1. m-hafnium(IV) oxide, W$_{Hf}$: r2SCAN with HSE06 band edges (remark: spin-orbit coupling matters here, and is left out; less sure for a partly filled d or f shell; a charge may not be stable; the host's gap may be too narrow) trap level E$_t$ − E$_v$ (-3/-4) 5.46 eV, trap depth E$_c$ − E$_t$ (-3/-4) 0.23 eV